Simulation summary

PBEsol with spin-orbit coupling predicts that single-layer In2S3 with an α-In2Se3-type structure (subjected to +1% biaxial strain, after structural optimization of a polar input geometry, tetracoordinate metal beneath hexacoordinate metal) (remark: not checked against measurements) has a valence band edge relative to the vacuum level above the top surface (at 0.33 of the distance from Γ to M) of -7.062 eV and a Γ-valley conduction band edge Ec relative to the vacuum level on the upper side of -5.925 eV.

harmonic transition-state theory on optB88-vdW//rev-vdW-DF2 predicts that the CHCHCHCHCC* + O* → CCHCHCHCC* + OH* step on the (111) surface of Mo (remark: the same calculation in rev-vdW-DF2 missed its lab check on barriers) has a base-10 logarithm of the per-site forward rate constant in s⁻¹ at 200 °C and unit coverages of 5.7, a base-10 logarithm of the per-site forward rate constant in s⁻¹ at 300 °C and unit coverages of 6.9, a base-10 logarithm of the per-site forward rate constant in s⁻¹ at 400 °C and unit coverages of 7.8 and a log10(k_rev/s⁻¹) at 300 °C, per site at unit coverages of 7.5.

DFT-PBEsol predicts that L12 YIn3 (crystal structure from r2SCAN) has a ballistic conductance per unit area across the (001) plane of 0.667 ×10¹⁵ S/m², a ballistic conductance per unit area across the (110) plane of 0.666 ×10¹⁵ S/m² and a ballistic conductance per unit area across the (111) plane of 0.656 ×10¹⁵ S/m².

DFT-r2SCAN predicts that intermetallic LuPdAl in P-62m (remark: not checked against measurements; the lattice has imaginary phonons at 295 K in one or more functionals) has an Al s-state weight in the summed PDOS at EF of 2 % and an Al p contribution to the projected density of states at the Fermi level of 32 %.

RPBE//rev-vdW-DF2 gives dissociation of adsorbed AlH3Cl into AlH2Cl* and H* on Al-terminated Al3Ti(110) (remark: the saddle is mainly another motion than the bond's breaking) an Ea from the adsorbed reactant of 0.23 eV.

ωB97X-D3(BJ) gives gaseous ZnEt(NH2) (name: amido(ethyl)zinc) a Zn(center)–C(ligand) distance of 1.938 Å, a Zn-N internuclear distance of 1.820 Å and an angle subtended at Zn by C and N of 177 deg.

DD-r²SCAN predicts that a H interstitial defect in low quartz (silicon(IV) oxide) (net spin moment: 1 μB for charge 0, 0 μB for charge -1) (remark: one charge is never the lowest (negative U); such barriers missed their lab check, and real ones can be far lower) has an Eb,n (classical, CC diagram, q = 0 before capture) of 0.61 eV, a Marcus barrier for electron capture in charge state 0 of 0.12 eV and a Marcus hole-capture barrier, q = -1 of 1.25 eV.

r²SCAN+rVV10 predicts that the band of the bend of SiH bonded to three Si (4 modes per cell) at the reacting site before the step Si2H6(g) → SiH3* + SiH3* (at two bonded surface atoms (bare Ge and bare Ge)) on otherwise H-passivated (110) surface of Si (simulation cell of 1.3 nm²) (remark: not checked against measurements; this method's intensities are noisy on Si and Ge, and weak ones by twofold or more) has a surface-normal component of the infrared intensity per cell of 2.2 km/mol.

rev-vdW-DF2//r²SCAN+rVV10 predicts that the etch reaction 1/2 In2O3(s) + 3 CF3COOH(g) → In(CF3COO)3(g) + 1.5 H2O(g) of crystalline In2O3 in Ia-3 (remark: only r2SCAN+rVV10 has a lab check's verdict) has an overall reaction energy, normalised to the number of atoms removed of 0.27 eV.

PBEsol on HSE06 geometries predicts that a vacancy of C next to a vacancy of C in 4H-SiC in P63mc (4H polytype, charge -1, spin 1/2, on the quasi-cubic site of C and the quasi-cubic site of C, about C1 symmetry, nucleus: Si with 2 C at 2.14 to 2.16 Å and 3 Si at 2.33 to 2.45 Å, 3.91 Å from the atom with the most spin) (remark: the isotropic part lacks core polarization) has an isotropic hyperfine interaction with the ²⁹Si nucleus of -104 MHz and an axial component b of the ²⁹Si hyperfine tensor (A∥ = a + 2b) of -0.90 MHz.

harmonic transition-state theory on optB88-vdW//rev-vdW-DF2 predicts that the reaction Al(acac)* → Al* + acac* on Al/Co-terminated CoAl(110) (acac: acetylacetonate) (remark: the same calculation in rev-vdW-DF2 missed its lab check on barriers) has a log10 of the forward rate constant in s⁻¹ at 200 °C of -6.0, a log10 of the forward rate constant in s⁻¹ at 300 °C of -2.7, a log10 of the forward rate constant in s⁻¹ at 400 °C of -0.5 and a log10(k_rev/s⁻¹) at 300 °C, per site at unit coverages of 8.2.

LAK on r²SCAN geometries gives an O atom (bonded to 2 In and 1 Ga; 3.51 Å from the defect) at interstitial H (charge -1; as a hydroxyl; nearest metals In at 2.4 Å, Zn at 2.5 Å, In at 2.5 Å, In at 2.8 Å and In at 2.9 Å) in amorphous mixed oxide of indium, gallium and zinc in the atomic proportions 4:1:1 (remark: such values missed their lab check; a learned potential made the glass; metals trap two of the electrons, and in HSE06 such forms are almost never as stable as charge +1; includes a lasting rearrangement of the glass) a ¹⁷O C_Q of 5.26 MHz.

transition-state theory on rev-vdW-DF2//r²SCAN+rVV10 predicts that the reaction H2 → H* + H* on clean (111) surface of iridium (lateral cell area 1.02 nm², under 10 Pa of gas) (remark: r2SCAN+rVV10 missed its lab check on barriers; no saddle was found) has a log10 of the reaction probability at 250 °C of 0.0.

ωB97M-V//r²SCAN+rVV10 gives ClF3 adsorbed on a freestanding MoS2 monolayer with one S vacancy per 16 top-layer S sites (molecular adsorbate, areal density 0.72 nm⁻²) (remark: not checked against measurements; at best metastable, as a reacted form is lower in r2SCAN+rVV10) an adsorption energy (negative if bound) of -0.21 eV.

transition-state theory on r²SCAN+rVV10 gives the reaction [C6H6N]* + Ru(EtCp)2 → EtCp* + [C6H6N]Ru(EtCp) (Ru(EtCp)2 = bis(ethylcyclopentadienyl)ruthenium) at a full inhibitor layer of aniline (bound by aniline + OH* → C6H6N* + H2O; 4.2 per nm²), less one molecule per cell, on Cu2O(100) with 5.6 bridging OH per nm² (a model of copper's native oxide) (1.43 nm² cell, gas at 10 Pa) (remark: not checked against measurements; a surface atom is drawn up, over an unknown barrier; from a constrained structure, not a true saddle; the final products' energy is unknown; with estimated vibrations) a log10(r_net / s⁻¹) per site at 150 °C, competing reactions neglected of -49.7, a log10(r_net / s⁻¹) per site at 250 °C, competing reactions neglected of -40.6 and a log10(r_net / s⁻¹) per site at 350 °C, competing reactions neglected of -34.4.

scalar-relativistic Hartree-Fock predicts that an isolated pair of neutral Ar and Co atoms (lowest electronic state found, relative to the separate atoms) (remark: not checked against measurements) has an interaction energy at a separation of 1.8 Å of 4.984 eV, an interaction energy at a separation of 2 Å of 2.884 eV, an interaction energy at a separation of 2.2 Å of 1.793 eV, an interaction energy at a separation of 2.4 Å of 1.170 eV, an interaction energy at a separation of 2.6 Å of 0.780 eV and an interaction energy at a separation of 2.8 Å of 0.521 eV.

r²SCAN+rVV10//rev-vdW-DF2 gives the reaction SiHCl* → SiCl* + H* on Si-terminated TiSi(210) (axes b < c < a) (remark: not checked against measurements) a surface reaction energy ΔE, each adsorbate in its own cell of 0.26 eV.

DFT-PBEsol predicts that substitutional Ag in body-centered cubic columbium (remark: this method missed its lab check) has an Ω_rel of -1.1 Å^3.

r²SCAN-D4//ωB97X-D3(BJ) gives the gas-phase dissociative ionization e⁻ + Al(NMe2)3 → Al(NMe2)2 + NMe2⁺ + 2 e⁻ (remark: not checked against measurements; a ground state's spin is unsure; the ion is taken intact, though it has a lower isomer) a minimum energy thermochemically required for the reaction at 0 K of 12.24 eV.

ωB97M-V//ωB97X-D3(BJ) predicts that gaseous Ni(MeCp) (name: (methylcyclopentadienyl)nickel) has a 2S+1 (ground state) of 2.

LAK with a full core hole on r²SCAN geometries gives an O atom (neighbours Ga at 1.84 Å (which has 4 O), In at 2.09 Å (5 O), In at 2.10 Å (4 O)) in low-density amorphous InGaZnO4 (5.53 g/cm³) (defect-free quenched configuration #3, spectral broadening 1 eV, measured ZnO peak used as the energy calibration standard) (remark: not checked against measurements; a learned potential made the glass) an O K-edge XAS cross section at the maximum of the sole peak of 1.20 Mb.

r²SCAN-D4/SMD//B3LYP-D4 gives Si–N bond cleavage by aqueous OH⁻ in the silicon nitride cluster model SiF3-N(SiH3)2 (plus 3 explicit H2O, etchant conc. 1 M, proceeding associatively) (remark: this method missed its lab check) a G(reactant complex) − G(separated reactants) at 25 °C of 31.9 kJ mol⁻¹, a Gibbs free energy of the first intermediate (adduct) relative to the separated reactants at 25 °C of -76.6 kJ mol⁻¹, a free energy of the second transition state (formation of the Si–O bond) relative to the isolated reactants at 25 °C of -34.6 kJ mol⁻¹, a Gibbs free energy of the second intermediate (adduct) relative to the separated reactants at 25 °C of -40.3 kJ mol⁻¹, a relative Gibbs energy of transition state 3 (Si-N cleavage and 2 H transfers, separated reactants = 0, 25 °C) of -5.3 kJ mol⁻¹ and a Gibbs free energy change from the separated reactants to the product complex at 25 °C of -96.7 kJ mol⁻¹.

RPBE on r²SCAN+rVV10 geometries predicts that single Na atom on freestanding 1H-MoSe2 monolayer with two adjacent Se column vacancies (four Se atoms missing) (remark: the same calculation in r2SCAN+rVV10 missed its lab check) has a depth of the deepest binding site below the free-atom energy (positive if bound) of 2.12 eV, a transition-state energy relative to the isolated atom, for passage through the sheet of 0.14 eV, a ΔE at the most stable site, relative to an adatom on the defect-free sheet of -1.57 eV and a relative energy of the pass-through transition state (zero: adatom on pristine sheet) of 0.69 eV.

HSE06 on r²SCAN geometries predicts that an O atom (bonded to 2 In and 1 Ga at 1.86 to 2.07 Å) in amorphous mixed oxide of indium, gallium and zinc in the atomic proportions 3:1:2 (quenched, defect-free, sample ID 5) (remark: such values missed their lab check; a learned potential made the glass) has a ¹⁷O C_Q of 4.81 MHz.

DFT-PBEsol predicts that elemental tantalum in Im-3m ([211] tensile deformation with full transverse and shear relaxation) has a true stress at 15% tensile strain of 15.6 GPa, a true stress at 17.5% tensile strain of 16.3 GPa and a true stress at 18.8% tensile strain of 16.3 GPa.

DFT-HSE06 predicts that N on O's site in amorphous Ga2O3 (at an O site originally bonded to Ga at 1.81 Å, Ga at 1.89 Å, Ga at 1.90 Å) (remark: a learned potential made the glass; not checked against measurements, and a related check on crystals missed; the RPA puts such levels lower in energy; one site in one model) has a (-/+) CTL below the CBM of 1.36 eV.

r²SCAN ΔSCF on r²SCAN+rVV10 geometries predicts that a C atom (in CH3Al; bonded to 3 H and Al) of reacted AlMe3 (split into CH3Al (on F) and C2H6 (with no bond to the surface)) on fluorinated (-111) face of monoclinic-phase HfO2 carrying 18.3 fluorine atoms per square nanometer (at a coverage of 0.76/nm²) (remark: its lab check passed, but had no case like this; the surface is metastable, as it has a lower form; other products may be lower) has a C 1s core ionization energy (relative to the vacuum level of the surface with no adsorbate, calibrated using one experimental peak) of 290.85 eV.

PBEsol on HSE06 geometries predicts that F at the O position next to a N vacancy defect in sinoite (disilicon dinitride oxide) (charge -1, spin 1/2, about C1 symmetry, nucleus: Si with 3 N at 1.75 to 1.77 Å and 1 Si at 2.51 Å, 2.51 Å from the atom with the most spin) has a net spin within the atom's Voronoi cell of 0.172 electrons.

transition-state theory on r²SCAN+rVV10 predicts that the reaction [C2H5O]* + HfCl4 → Cl* + [C2H5O]HfCl3* at a full inhibitor layer of ethanol (bound by EtOH + OH* → C2H5O* + H2O; 4.5 per nm²) on hydroxylated monoclinic ZrO2(-111), with 4.5 bridging OH per nm² (1.33 nm² cell, gas at 10 Pa) (remark: not checked against measurements; from a constrained structure, not a true saddle; with estimated vibrations) has a log10 of the reaction probability at 250 °C of -0.3.

optB88-vdW//r²SCAN+rVV10 predicts that the reaction Ru(tmm)(CO)3 → C7H5O3Ru* + H* (by C-H scission; Ru(tmm)(CO)3 = tricarbonyl(trimethylenemethane)ruthenium) on clean (0001) surface of ruthenium (supercell area of 1.01 nm²) (remark: r2SCAN+rVV10 missed its lab check on barriers) has a TS energy relative to separated reactants of -2.72 eV.

rev-vdW-DF2 predicts that Al(N(CH3)2)2(acac) adsorbed on Al-terminated RuAl(100) (acac: acetylacetonate) (remark: this method missed its lab check on binding energies) has a ΔG of adsorption at 200 °C and a pressure of 10 Pa, harmonic adsorbate model of -1.66 eV, a ΔG of adsorption at 300 °C and a pressure of 10 Pa, harmonic adsorbate model of -1.30 eV and a ΔG of adsorption at 400 °C and a pressure of 10 Pa, harmonic adsorbate model of -0.94 eV.

B2GP-PLYP-D3(BJ)//ωB97X-D3(BJ) gives the gas-phase ion-pair formation e⁻ + Ru(OMe) → Ru⁺ + OCH3⁻ + e⁻ (remark: not checked against measurements; an atom's spin-orbit lowering may be too small) a minimum energy thermochemically required for the reaction at 0 K of 8.44 eV.